Relaxed structures from a DFT study of these cases:
- a Si dangling bond (backed by three N) with P in place of the Si near the interface of Si3N4 on the polar faces of Al0.25Ga0.75N
- a Si dangling bond (backed by three N) near the interface of Si3N4 on the polar faces of Al0.25Ga0.75N

They can include metastable forms and reference structures, such as a clean host or a free molecule. Learned potentials proposed many of the starting structures, and made any amorphous part.

A periodic cell (Al20Ga55H20N146PSi49, charge -2), relaxed in r2SCAN:
291
Lattice="11.4786 0 0 -0.4415 11.4701 0 -0.3003 -0.2072 23.7841" pbc="T T T"
H 7.364 10.247 0.013
N 10.202 1.185 0.455
N 0.083 6.623 0.58
N 9.187 4.405 0.698
N 4.321 11.062 0.748
N 7 1.985 0.836
N 3.853 2.709 0.798
N 0.765 3.514 0.826
N 6.099 5.024 0.82
N 2.145 8.887 0.837
N 10.583 9.665 0.835
N 8.311 7.353 0.949
N 5.258 8.036 0.917
N 1.649 0.404 0.951
N 3.122 5.795 0.965
N 7.482 10.411 1.004
Ga 8.761 2.481 1.211
Al 0.412 1.669 1.321
Ga 10.16 7.843 1.327
Al 9.263 10.954 1.295
Ga 6.546 0.261 1.372
Ga 3.384 0.887 1.385
Ga 5.687 3.183 1.391
Ga 2.596 4.073 1.427
Ga 10.972 4.862 1.394
Ga 1.816 7.042 1.383
Al 0.853 10.173 1.395
Ga 7.845 5.548 1.467
Al 4.782 6.265 1.457
Ga 6.997 8.63 1.542
Ga 3.918 9.332 1.48
N 8.805 2.507 3.248
N 9.237 10.93 3.226
N 6.535 0.19 3.348
N 0.364 1.746 3.252
N 10.976 4.835 3.312
N 10.11 7.83 3.295
N 0.871 10.062 3.315
N 3.503 0.946 3.355
N 5.663 3.314 3.363
N 2.585 4.043 3.39
N 7.835 5.535 3.391
N 4.833 6.324 3.383
N 1.749 7.104 3.381
N 3.905 9.312 3.414
N 6.956 8.603 3.454
Ga 1.696 0.437 3.882
Ga 10.106 1.234 3.926
Ga 7.005 2 3.894
Ga 0.815 3.505 3.947
Ga 9.214 4.271 3.945
Al 3.051 5.814 3.911
Ga 10.555 9.641 3.913
Ga 3.908 2.74 3.972
Al 6.092 5.045 3.972
Ga -0.023 6.598 3.983
Ga 8.34 7.333 3.974
Al 5.222 8.073 4.009
Al 2.148 8.849 3.988
Ga 7.462 10.43 3.951
Ga 4.354 11.139 4.011
N 3.001 5.831 5.843
N 1.698 0.451 5.871
N 10.102 1.216 5.884
N 6.99 1.946 5.884
N 3.895 2.738 5.92
N 0.779 3.533 5.908
N 9.258 4.289 5.899
N 6.107 5.033 5.858
N -0.026 6.548 5.937
N 8.339 7.352 5.912
N 5.192 8.122 5.89
N 2.168 8.844 5.891
N 10.54 9.642 5.87
N 7.425 10.448 5.91
N 4.371 11.121 5.971
Al 6.549 0.205 6.515
Ga 0.39 1.726 6.541
Ga 8.762 2.486 6.497
Ga 5.671 3.244 6.518
Ga 2.572 4.039 6.514
Al 10.988 4.79 6.51
Ga 7.876 5.546 6.486
Ga 4.774 6.31 6.51
Al 1.726 7.085 6.482
Ga 10.118 7.865 6.522
Ga 6.979 8.638 6.495
Al 3.895 9.36 6.514
Ga 0.834 10.139 6.534
Ga 9.213 10.905 6.529
Ga 3.454 0.953 6.55
N 6.533 0.206 8.42
N 8.754 2.49 8.441
N 10.994 4.779 8.404
N 7.822 5.543 8.421
N 1.727 7.088 8.372
N 6.94 8.619 8.438
N 3.918 9.322 8.402
N 3.419 0.992 8.515
N 0.416 1.69 8.513
N 5.625 3.274 8.478
N 2.609 3.996 8.476
N 4.823 6.306 8.468
N 10.107 7.902 8.463
N 0.843 10.182 8.508
N 9.209 10.901 8.48
Ga 9.199 4.302 9.011
Al 6.102 5.021 9.042
Ga -0.039 6.591 9.017
Ga 8.312 7.351 9
Al 5.216 8.082 9.02
Ga 10.086 1.222 9.096
Ga 6.973 1.989 9.079
Al 3.894 2.747 9.101
Ga 0.839 3.505 9.127
Ga 3.017 5.803 9.088
Ga 2.15 8.851 9.109
Ga 7.423 10.401 9.079
Ga 4.306 11.126 9.061
Al 1.713 0.442 9.16
Ga 10.557 9.685 9.187
N 9.19 4.306 10.927
N 6.118 4.991 10.932
N -0.021 6.629 10.934
N 8.336 7.374 10.902
N 5.197 8.078 10.901
N 10.062 1.28 11.034
N 7.026 1.975 11.043
N 3.892 2.758 11
N 2.954 5.829 11.032
N 7.42 10.405 11.038
N 4.255 11.041 10.997
N 1.671 0.441 11.074
N 0.809 3.482 11.121
N 2.17 8.801 11.073
N 10.549 9.746 11.2
Al 8.778 2.567 11.548
Ga 10.96 4.856 11.525
Ga 6.454 0.165 11.593
Al 0.342 1.693 11.647
Ga 5.659 3.221 11.638
Ga 7.853 5.612 11.566
Ga 4.774 6.264 11.554
Ga 10.092 7.888 11.59
Ga 6.972 8.585 11.55
Al 3.92 9.26 11.608
Ga 3.456 0.957 11.712
Al 1.661 7.064 11.673
Ga 2.588 4.048 11.799
Ga 9.119 11.017 11.768
Ga 0.933 10.11 11.881
H 0.229 1.495 13.224
H 3.622 1.092 13.277
N 8.937 2.931 13.335
N 6.087 0.032 13.42
N 10.787 5.187 13.444
N 4.98 6.103 13.445
N 6.962 8.256 13.42
N 8.064 5.76 13.467
N 1.379 7.156 13.532
N 9.984 7.801 13.47
N 4.044 8.694 13.544
N 5.552 3.142 13.726
N 2.907 4.276 13.674
N 9.023 -0.01 13.788
N 1.549 9.839 13.819
H 6.519 3.411 13.944
H -0.031 4.521 13.883
Si 9.134 4.551 13.909
Si 8.385 7.407 13.991
Si 5.476 7.61 14.042
H 4.25 9.622 13.952
Si -0.225 6.834 14.119
Si 4.515 4.657 14.22
H 0.404 2.662 14.337
Si 2.362 8.347 14.314
H 9.32 10.979 14.357
Si 5.619 1.351 14.483
Si 6.956 11.186 14.482
Si 8.84 1.742 14.554
N 0.511 3.402 15.039
N 7.272 1.39 15.138
Si 0.898 10.627 15.129
Si 2.139 3.898 15.161
N 1.537 0.829 15.396
N 10.674 10.678 15.545
N 9.168 4.3 15.552
N 3.365 2.759 15.729
N 5.683 7.648 15.745
N 8.467 7.889 15.668
N 4.655 0.466 15.766
N 10.085 1.837 15.751
N 6.566 10.157 15.751
N 4.673 4.856 15.934
N -0.392 6.808 15.859
N 2.781 8.047 15.985
Si -0.098 0.843 16.14
Si 10.552 3.47 16.057
Si 3.032 1.199 16.18
H 8.56 4.807 16.233
N 1.888 5.235 16.301
Si 7.04 8.582 16.294
Si 9.792 7.616 16.736
Si 4.354 7.916 16.734
N 1.284 10.053 16.767
Si 5.267 10.844 16.776
Si 4.564 3.362 16.858
H 6.494 2.132 16.976
Si 0.415 5.751 17.047
Si 3.404 5.392 17.06
Si -0.372 10.249 17.181
N 4.232 9.56 17.35
N 10.971 4.214 17.506
Si 2.5 9.163 17.453
N 5.702 2.356 17.582
N 2.635 1.39 17.83
N 10.296 8.952 17.793
N -0.164 0.396 17.865
P 7.736 5.739 17.941
N 9.299 6.505 17.911
N 3.995 6.712 17.926
N 6.848 0.049 18.001
N 7.155 8.749 17.994
N 3.539 4.033 18.077
H 2.099 0.651 18.259
N 0.465 6.755 18.477
Si 7.375 10.312 18.744
Si 2.76 2.767 18.863
Si 9.917 3.942 18.948
Si 5.973 1.198 19.014
N 9.505 2.268 19.048
N 8.281 4.665 19.23
N 2.085 8.839 19.171
Si 10.307 0.754 19.271
Si 10.379 6.512 19.251
N 8.979 10.712 19.346
H 8.534 2.265 19.414
Si 6.62 7.9 19.519
Si 10.096 9.332 19.502
Si 4.234 6.29 19.649
N 4.954 -0.164 19.764
N 1.336 3.053 19.825
Si 1.523 7.279 19.773
N 3.915 2.36 20.034
N 10.853 4.992 19.97
N 4.918 7.893 20.043
N 5.437 4.987 20.084
N 2.5 5.881 20.083
N 6.545 2.202 20.248
N 9.788 7.822 20.187
N 6.701 9.652 20.18
N 2.185 0.335 20.362
Si 1.089 4.675 20.439
Si 7.158 5.252 20.425
N -0.012 9.907 20.434
Si 1.749 10.068 20.432
Si 3.84 0.76 20.612
Si 5.262 3.26 20.59
Si 4.844 9.651 20.612
N 7.366 6.923 20.75
Si 1.155 1.608 20.895
N 11.004 0.971 20.991
H -0.374 10.717 20.954
N 0.677 7.401 21.427
H 0.142 8.27 21.4
Si 8.748 7.543 21.526
N 3.146 9.802 21.535
H 7.599 1.049 21.564
Si 7.301 10.177 21.752
N 8.339 0.403 21.915
N 7.349 4.533 22.075
N 0.789 4.846 22.177
N 5.559 10.115 22.238
N 4.083 0.894 22.313
Si 9.788 1.298 22.331
N 4.697 3.542 22.27
N 9.598 6.113 22.319
N 8.422 9.019 22.304
N 1.698 2.306 22.389
N 10.106 3.075 22.39
H 5.3 6.129 22.504
Si -0.127 6.262 22.52
Si 8.966 4.471 22.705
Si 3.5 2.404 22.836
Si 5.756 4.765 22.842
Si 4.063 10.778 22.757
Si 0.392 3.358 22.876
H 1.924 8.66 23.598
H 10.148 9.44 23.595
H 7.93 7.238 23.721
H 4.989 7.882 23.679

A periodic cell (Al20Ga55H20N146PSi49, charge -1, net moment 1 μB), relaxed in r2SCAN:
291
Lattice="11.4786 0 0 -0.4415 11.4701 0 -0.3003 -0.2072 23.7841" pbc="T T T"
H 7.311 10.274 0.018
N 10.195 1.193 0.453
N 0.066 6.634 0.567
N 9.177 4.415 0.689
N 6.99 1.996 0.822
N 3.846 2.725 0.799
N 0.756 3.523 0.828
N 6.092 5.039 0.81
N 2.136 8.898 0.838
N 10.574 9.678 0.83
N 4.308 11.079 0.763
N 1.641 0.416 0.942
N 8.306 7.368 0.943
N 5.249 8.048 0.919
N 3.113 5.807 0.951
N 7.471 10.423 1.005
Ga 8.747 2.491 1.221
Al 0.406 1.677 1.329
Ga 10.152 7.857 1.334
Al 9.254 10.964 1.301
Ga 6.538 0.279 1.391
Ga 3.37 0.905 1.399
Ga 5.682 3.195 1.397
Ga 2.589 4.089 1.433
Ga 10.962 4.871 1.397
Ga 1.807 7.052 1.381
Al 0.847 10.187 1.4
Ga 7.839 5.566 1.465
Al 4.77 6.277 1.46
Ga 6.989 8.639 1.548
Ga 3.908 9.341 1.49
N 8.798 2.514 3.247
N 9.23 10.937 3.226
N 0.359 1.753 3.254
N 10.969 4.843 3.311
N 10.106 7.839 3.295
N 0.866 10.072 3.316
N 6.529 0.201 3.356
N 3.495 0.957 3.361
N 5.658 3.323 3.363
N 2.579 4.053 3.391
N 7.829 5.544 3.386
N 4.826 6.332 3.381
N 1.742 7.111 3.377
N 3.899 9.321 3.418
N 6.95 8.611 3.456
Ga 1.69 0.445 3.894
Ga 10.101 1.24 3.93
Ga 7 2.01 3.906
Ga 9.208 4.279 3.948
Al 3.045 5.823 3.918
Ga 10.55 9.649 3.919
Ga 3.902 2.75 3.978
Ga 0.81 3.513 3.951
Al 6.087 5.054 3.975
Ga -0.028 6.606 3.986
Ga 8.335 7.342 3.978
Al 5.216 8.08 4.013
Al 2.141 8.856 3.991
Ga 7.456 10.437 3.958
Ga 4.347 11.148 4.018
N 2.998 5.836 5.846
N 1.696 0.455 5.876
N 10.099 1.221 5.886
N 6.988 1.952 5.889
N 3.893 2.744 5.923
N 0.777 3.537 5.909
N 9.255 4.293 5.9
N 6.105 5.038 5.859
N -0.029 6.553 5.939
N 8.336 7.356 5.913
N 5.19 8.126 5.893
N 2.165 8.848 5.894
N 10.537 9.647 5.873
N 7.422 10.451 5.913
N 4.368 11.126 5.975
Al 6.546 0.208 6.519
Ga 0.387 1.731 6.544
Ga 8.76 2.49 6.502
Ga 5.668 3.25 6.522
Ga 2.57 4.043 6.516
Al 10.985 4.794 6.513
Ga 7.873 5.551 6.49
Ga 4.772 6.314 6.513
Al 1.723 7.09 6.486
Ga 10.116 7.869 6.525
Ga 6.976 8.641 6.499
Al 3.893 9.364 6.518
Ga 0.832 10.142 6.539
Ga 9.211 10.909 6.532
Ga 3.452 0.958 6.555
N 6.534 0.205 8.424
N 8.755 2.49 8.445
N 10.994 4.781 8.408
N 7.823 5.544 8.424
N 1.727 7.089 8.375
N 6.942 8.618 8.442
N 3.919 9.323 8.407
N 3.42 0.993 8.52
N 0.418 1.69 8.515
N 5.627 3.274 8.482
N 2.61 3.997 8.477
N 4.824 6.307 8.471
N 10.106 7.903 8.465
N 0.844 10.183 8.513
N 9.21 10.902 8.483
Ga 9.199 4.302 9.013
Al 6.103 5.021 9.042
Ga -0.039 6.594 9.017
Ga 8.313 7.352 9.003
Al 5.217 8.082 9.023
Ga 10.089 1.221 9.096
Ga 6.974 1.987 9.081
Al 3.896 2.747 9.101
Ga 0.842 3.504 9.125
Ga 3.018 5.804 9.088
Ga 2.152 8.851 9.109
Ga 7.425 10.401 9.08
Ga 4.308 11.126 9.063
Al 1.716 0.443 9.162
Ga 10.558 9.684 9.187
N 9.193 4.301 10.932
N 6.121 4.987 10.934
N -0.019 6.631 10.936
N 8.339 7.37 10.909
N 5.202 8.075 10.907
N 10.068 1.274 11.036
N 7.029 1.966 11.047
N 3.896 2.755 11.001
N 2.959 5.828 11.034
N 7.425 10.399 11.04
N 4.259 11.039 11.002
N 1.679 0.44 11.082
N 0.816 3.479 11.121
N 2.174 8.798 11.076
N 10.554 9.741 11.204
Al 8.782 2.558 11.542
Ga 10.968 4.853 11.509
Ga 6.46 0.155 11.596
Al 0.347 1.692 11.648
Ga 5.665 3.215 11.633
Ga 7.854 5.608 11.563
Ga 4.778 6.26 11.553
Ga 10.094 7.886 11.593
Ga 6.976 8.582 11.554
Al 3.924 9.257 11.607
Ga 3.465 0.956 11.712
Al 1.665 7.061 11.67
Ga 2.596 4.045 11.793
Ga 9.125 11.011 11.762
Ga 0.937 10.108 11.874
H 0.233 1.499 13.226
H 3.666 1.095 13.282
N 8.944 2.912 13.333
N 6.095 0 13.428
N 10.799 5.179 13.432
N 4.993 6.095 13.447
N 6.968 8.253 13.431
N 8.072 5.747 13.472
N 1.385 7.146 13.535
N 9.984 7.794 13.482
N 4.048 8.684 13.55
N 5.565 3.128 13.727
N 2.927 4.268 13.67
N 9.027 -0.024 13.794
N 1.558 9.83 13.82
H 6.536 3.391 13.94
H -0.016 4.514 13.864
Si 9.151 4.535 13.88
Si 8.385 7.394 13.993
Si 5.48 7.603 14.041
H 4.255 9.615 13.951
Si -0.219 6.823 14.108
Si 4.536 4.645 14.216
H 0.43 2.651 14.326
Si 2.367 8.339 14.313
H 9.329 10.964 14.354
Si 5.621 1.332 14.472
Si 6.964 11.163 14.492
Si 8.844 1.72 14.55
N 0.535 3.39 15.031
N 7.275 1.371 15.141
Si 2.16 3.891 15.15
Si 0.903 10.614 15.125
N 1.54 0.816 15.396
N 9.2 4.272 15.525
N 10.678 10.662 15.542
N 10.096 1.826 15.747
N 3.375 2.748 15.727
N 8.457 7.856 15.69
N 4.658 0.455 15.769
N 5.679 7.634 15.751
N 6.584 10.14 15.78
N 4.696 4.842 15.937
N -0.386 6.789 15.856
Si 10.583 3.45 16.042
N 2.78 8.04 15.993
Si -0.094 0.825 16.135
Si 3.035 1.189 16.177
H 8.693 4.875 16.172
N 1.915 5.232 16.292
Si 7.028 8.555 16.318
Si 9.81 7.611 16.718
Si 4.351 7.915 16.734
N 1.283 10.042 16.769
Si 5.264 10.837 16.775
Si 4.568 3.349 16.854
H 6.482 2.098 16.957
Si 0.449 5.746 17.034
Si 3.43 5.387 17.056
Si -0.371 10.234 17.173
N 4.232 9.555 17.36
N 10.989 4.209 17.494
Si 2.5 9.16 17.456
N 5.711 2.348 17.58
N 2.628 1.387 17.826
N 10.291 8.934 17.783
N -0.164 0.374 17.865
P 7.866 5.654 17.918
N 9.332 6.472 17.902
N 4.018 6.708 17.935
N 6.84 0.044 18.007
N 7.111 8.702 18.04
N 3.544 4.028 18.074
H 2.085 0.651 18.252
N 0.496 6.75 18.467
Si 7.37 10.314 18.738
Si 2.752 2.765 18.853
Si 9.978 3.907 18.944
Si 5.968 1.205 19.014
N 9.524 2.251 19.04
N 8.303 4.622 19.204
N 2.085 8.844 19.18
Si 10.315 0.734 19.273
Si 10.433 6.501 19.251
N 8.973 10.693 19.336
H 8.555 2.26 19.405
Si 10.094 9.321 19.491
Si 6.543 8.05 19.625
Si 4.221 6.293 19.656
N 4.933 -0.151 19.769
N 1.329 3.053 19.822
Si 1.535 7.284 19.782
N 3.903 2.365 20.03
N 5.44 4.99 20.05
N 10.874 4.984 19.963
N 2.508 5.882 20.098
N 4.878 7.917 20.081
N 6.536 2.213 20.248
N 9.796 7.804 20.159
N 6.674 9.712 20.196
N 2.17 0.341 20.362
Si 7.147 5.205 20.414
N -0.027 9.904 20.433
Si 1.731 10.078 20.434
Si 1.105 4.671 20.454
Si 3.82 0.774 20.619
Si 5.244 3.261 20.587
N 7.376 6.9 20.588
Si 4.775 9.703 20.64
Si 1.142 1.612 20.9
N 10.995 0.962 20.996
H -0.393 10.716 20.95
N 0.669 7.399 21.417
H 0.14 8.271 21.39
Si 8.733 7.514 21.474
N 3.122 9.825 21.55
H 7.593 1.039 21.59
Si 7.276 10.185 21.779
N 8.338 0.392 21.924
N 7.345 4.542 22.057
N 0.779 4.852 22.181
N 5.531 10.133 22.25
N 4.072 0.914 22.316
Si 9.785 1.296 22.348
N 4.68 3.566 22.256
N 9.58 6.106 22.284
N 8.359 8.962 22.267
N 1.689 2.318 22.386
N 10.099 3.076 22.383
H 5.318 6.145 22.479
Si -0.139 6.267 22.52
Si 8.962 4.466 22.703
Si 3.487 2.422 22.842
Si 5.746 4.776 22.842
Si 4.043 10.805 22.785
Si 0.383 3.364 22.883
H 1.918 8.673 23.6
H 10.168 9.449 23.59
H 7.933 7.278 23.716
H 4.976 7.896 23.681

A periodic cell (Al20Ga55H20N146PSi49), relaxed in r2SCAN:
291
Lattice="11.4786 0 0 -0.4415 11.4701 0 -0.3003 -0.2072 23.7841" pbc="T T T"
H 7.27 10.323 0.017
N 10.2 1.202 0.474
N 0.048 6.631 0.543
N 9.175 4.409 0.678
N 6.993 1.981 0.779
N 3.835 2.715 0.834
N 0.753 3.522 0.837
N 6.093 5.028 0.766
N 2.128 8.899 0.837
N 10.565 9.681 0.816
N 4.308 11.079 0.773
N 1.638 0.417 0.942
N 3.105 5.806 0.943
N 8.307 7.372 0.917
N 5.246 8.043 0.907
N 7.47 10.424 1.002
Ga 8.744 2.499 1.24
Ga 10.143 7.858 1.329
Al 9.251 10.969 1.309
Ga 6.538 0.279 1.422
Ga 3.362 0.893 1.433
Al 0.407 1.679 1.353
Ga 5.691 3.19 1.394
Ga 10.954 4.872 1.398
Ga 7.838 5.573 1.443
Al 4.766 6.27 1.448
Ga 1.796 7.05 1.375
Al 0.842 10.188 1.409
Ga 2.582 4.098 1.454
Ga 6.989 8.633 1.539
Ga 3.905 9.331 1.492
N 8.791 2.516 3.25
N 9.229 10.938 3.228
N 0.359 1.755 3.269
N 10.966 4.846 3.31
N 10.104 7.843 3.289
N 0.862 10.076 3.32
N 6.528 0.207 3.368
N 3.492 0.955 3.38
N 5.663 3.322 3.353
N 2.577 4.057 3.402
N 7.826 5.548 3.366
N 4.826 6.33 3.37
N 1.738 7.113 3.371
N 6.949 8.614 3.447
N 3.898 9.321 3.417
Ga 1.685 0.446 3.917
Ga 10.099 1.242 3.939
Ga 6.998 2.014 3.929
Ga 9.203 4.287 3.95
Al 3.043 5.829 3.924
Ga 10.548 9.65 3.927
Ga 3.904 2.754 3.985
Ga 0.806 3.518 3.964
Al 6.088 5.057 3.972
Ga -0.032 6.61 3.989
Ga 8.334 7.344 3.974
Al 5.217 8.079 4.011
Al 2.138 8.857 3.994
Ga 7.457 10.435 3.966
Ga 4.345 11.144 4.032
N 2.998 5.844 5.849
N 1.693 0.461 5.89
N 10.097 1.228 5.892
N 6.988 1.958 5.9
N 3.895 2.751 5.928
N 0.775 3.545 5.919
N 9.253 4.301 5.899
N 6.106 5.043 5.857
N -0.031 6.559 5.94
N 8.336 7.361 5.91
N 5.191 8.13 5.891
N 2.164 8.853 5.896
N 10.536 9.652 5.879
N 7.422 10.456 5.918
N 4.369 11.13 5.983
Al 6.547 0.214 6.53
Ga 8.761 2.499 6.512
Ga 5.669 3.26 6.532
Ga 2.569 4.052 6.523
Al 10.983 4.803 6.521
Ga 7.873 5.558 6.496
Ga 4.774 6.32 6.517
Al 1.721 7.096 6.492
Ga 10.113 7.874 6.531
Ga 6.977 8.644 6.503
Al 3.893 9.366 6.523
Ga 0.831 10.146 6.549
Ga 9.211 10.916 6.541
Ga 3.453 0.964 6.562
Ga 0.385 1.738 6.557
N 6.536 0.216 8.434
N 10.991 4.792 8.418
N 7.825 5.554 8.432
N 1.725 7.097 8.381
N 6.944 8.626 8.447
N 3.92 9.33 8.413
N 3.421 1.002 8.525
N 0.417 1.701 8.528
N 8.757 2.502 8.454
N 5.63 3.284 8.49
N 2.61 4.007 8.484
N 4.826 6.316 8.476
N 10.106 7.911 8.473
N 0.845 10.192 8.523
N 9.211 10.915 8.493
Ga 9.198 4.312 9.028
Al 6.105 5.033 9.05
Ga -0.04 6.603 9.028
Ga 8.314 7.361 9.015
Al 5.221 8.091 9.03
Ga 10.087 1.235 9.11
Ga 6.979 1.998 9.091
Al 3.897 2.757 9.103
Ga 0.84 3.518 9.133
Ga 3.019 5.816 9.091
Ga 2.152 8.858 9.115
Ga 7.427 10.409 9.084
Ga 4.308 11.135 9.065
Al 1.717 0.454 9.17
Ga 10.558 9.693 9.191
N 6.125 5.002 10.943
N 8.341 7.382 10.924
N 5.208 8.089 10.916
N 3.9 2.766 11.003
N 9.192 4.314 10.951
N 2.961 5.843 11.039
N -0.02 6.644 10.952
N 7.428 10.412 11.046
N 4.26 11.05 11.005
N 1.685 0.455 11.096
N 10.067 1.296 11.054
N 7.036 1.982 11.062
N 0.815 3.496 11.133
N 2.176 8.807 11.084
N 10.556 9.755 11.211
Ga 10.964 4.868 11.528
Ga 6.462 0.168 11.589
Al 8.784 2.579 11.577
Ga 5.667 3.231 11.631
Ga 7.857 5.621 11.581
Ga 4.78 6.274 11.555
Ga 10.095 7.901 11.606
Ga 6.98 8.597 11.564
Al 3.925 9.269 11.608
Ga 3.474 0.97 11.712
Al 0.349 1.708 11.656
Al 1.665 7.071 11.682
Ga 2.6 4.059 11.784
Ga 9.128 11.026 11.758
Ga 0.94 10.119 11.871
H 0.225 1.513 13.234
H 3.719 1.126 13.29
N 6.09 0.01 13.42
N 8.939 2.945 13.383
N 10.787 5.203 13.456
N 8.067 5.77 13.496
N 5 6.114 13.452
N 9.985 7.819 13.5
N 6.974 8.283 13.452
N 1.385 7.154 13.556
N 4.05 8.696 13.557
N 5.57 3.145 13.726
N 2.944 4.279 13.658
N 9.018 -0.001 13.803
N 1.566 9.835 13.82
H 6.542 3.397 13.943
H -0.022 4.537 13.874
Si 9.139 4.565 13.932
Si 8.387 7.414 14.008
Si 5.481 7.622 14.044
H 4.254 9.63 13.952
Si -0.223 6.843 14.124
Si 4.548 4.661 14.21
H 0.437 2.655 14.3
Si 2.376 8.348 14.32
Si 5.599 1.345 14.446
H 9.316 10.974 14.355
Si 6.952 11.184 14.484
Si 8.833 1.724 14.565
N 0.545 3.393 15.01
N 7.255 1.387 15.143
Si 2.168 3.902 15.123
Si 0.888 10.607 15.115
N 1.52 0.81 15.38
N 10.661 10.655 15.536
N 9.188 4.319 15.6
N 3.366 2.743 15.71
N 8.456 7.85 15.718
N 4.655 0.467 15.77
N 10.087 1.843 15.771
N 5.679 7.658 15.755
N 6.583 10.177 15.787
N 4.7 4.843 15.94
N -0.399 6.791 15.882
Si 10.606 3.465 16.028
N 2.799 8.053 16.009
Si -0.106 0.816 16.136
Si 3.02 1.181 16.144
H 8.995 5.106 16.203
N 1.943 5.257 16.252
Si 7.028 8.585 16.296
Si 4.541 3.353 16.835
Si 9.789 7.586 16.761
Si 4.365 7.932 16.75
N 1.272 10.027 16.759
Si 5.268 10.868 16.78
H 6.426 2.071 16.917
Si 0.495 5.757 17.012
Si 3.44 5.398 17.053
Si -0.381 10.206 17.157
N 4.24 9.581 17.388
N 11.059 4.223 17.468
Si 2.503 9.17 17.453
N 5.701 2.375 17.575
N 2.595 1.354 17.793
N 10.287 8.92 17.799
N -0.161 0.33 17.863
N 6.857 0.131 18.032
N 9.376 6.44 17.982
N 4.044 6.707 17.952
N 7.087 8.786 18.003
N 3.498 4.009 18.055
H 2.035 0.619 18.198
H 8.747 2.155 18.46
P 7.848 6.017 18.537
N 0.592 6.748 18.451
Si 7.371 10.368 18.739
Si 2.679 2.735 18.794
Si 10.05 3.91 18.903
Si 5.926 1.293 19.009
N 9.615 2.231 18.989
N 8.345 4.503 19.168
N 2.107 8.848 19.191
Si 10.348 0.705 19.279
Si 10.562 6.511 19.252
N 8.977 10.683 19.369
Si 6.519 8.104 19.548
Si 10.109 9.306 19.504
Si 4.276 6.281 19.669
N 4.995 -0.055 19.815
N 1.305 3.031 19.822
Si 1.604 7.27 19.796
N 10.927 4.974 19.943
N 3.821 2.304 19.98
N 5.418 4.913 20.026
N 2.563 5.862 20.128
N 7.542 6.838 20.073
N 4.913 7.914 20.122
N 6.416 2.506 20.219
N 9.907 7.782 20.183
N 6.648 9.738 20.172
Si 7.095 4.098 20.277
N 2.148 0.321 20.365
Si 1.722 10.065 20.435
Si 1.131 4.655 20.471
N -0.024 9.896 20.455
Si 4.902 3.372 20.615
Si 3.783 0.742 20.651
Si 4.798 9.732 20.653
Si 1.131 1.6 20.905
N 10.986 0.948 20.991
H -0.381 10.716 20.962
Si 8.71 7.362 21.329
N 0.71 7.37 21.421
H 0.169 8.235 21.383
N 3.148 9.877 21.524
Si 7.265 10.082 21.771
N 8.373 0.273 22.018
N 7.351 4.348 22.025
N 0.782 4.828 22.186
N 9.561 6.027 22.222
N 8.199 8.727 22.18
N 4.077 0.942 22.331
N 4.513 3.647 22.271
N 5.538 10.144 22.262
H 7.57 0.811 22.366
Si 9.808 1.258 22.374
N 1.669 2.295 22.395
N 10.108 3.038 22.38
H 5.46 6.148 22.399
Si -0.151 6.242 22.509
Si 8.96 4.407 22.687
Si 5.765 4.758 22.796
Si 4.056 10.826 22.807
Si 3.426 2.412 22.897
Si 0.373 3.349 22.898
H 1.903 8.67 23.6
H 10.215 9.451 23.576
H 7.948 7.327 23.69
H 4.976 7.894 23.67
